With PBE+U, we obtain for Bi$_{12}$Pd$_{4}$Eu [Im$\bar{3}$] a heat of formation of -0.26 eV atom⁻¹.
With r²SCAN, we obtain for WGeSi [Amm2] (+1% uniaxial strain along [010]) a V/N of 14.3 Å3/atom.